Calculated properties

In2Li (Immm) | r²SCAN, from the optical spectrum | intraband plasma energy ħω_p 7.19 eV
Mg2Ti2WN5 (P63/mmc) | r²SCAN, from the optical spectrum | intraband plasma energy ħω_p 3.04 eV
S8SeTa3 (P21/m) | r²SCAN, from the optical spectrum | intraband plasma energy ħω_p 2.07 eV
La2Sr3Te10 (I4/mmm) | r²SCAN, from the optical spectrum | intraband plasma energy ħω_p 4.93 eV
Al14GeTa2Zn3 (R-3m) | r²SCAN, from the optical spectrum | intraband plasma energy ħω_p 4.47 eV
NTa3Zn3 (Fd-3m) | r²SCAN, from the optical spectrum | intraband plasma energy ħω_p 2.16 eV
CaN5Ti4 (R-3m) | r²SCAN, from the optical spectrum | intraband plasma energy ħω_p 4.32 eV
SSiY (P3m1), wavelength: 633, thickness: 10 | r²SCAN, from the optical spectrum | intraband plasma energy ħω_p 3.17 eV
Hf2MgN3 (C2/m) | r²SCAN, from the optical spectrum | intraband plasma energy ħω_p 5.23 eV
Mg2S8Tm5 (I4/mmm) | r²SCAN, from the optical spectrum | intraband plasma energy ħω_p 4.36 eV
NaAl4W3Re4O27 (Pc) | r²SCAN, from the optical spectrum | intraband plasma energy ħω_p 3.47 eV
Au3Na2Pd (R-3m) | r²SCAN, from the optical spectrum | intraband plasma energy ħω_p 4.79 eV
N8ScZr7 (P-6m2) | r²SCAN+rVV10, from the optical spectrum | intraband plasma energy ħω_p 3.86 eV
CaTe3Y2 (Immm) | r²SCAN, from the optical spectrum | intraband plasma energy ħω_p 4.41 eV
Al3Se4 (R-3m) | r²SCAN+rVV10, from the optical spectrum | intraband plasma energy ħω_p 3.45 eV
CaMgAu4 (F-43m) | r²SCAN, from the optical spectrum | intraband plasma energy ħω_p 5.30 eV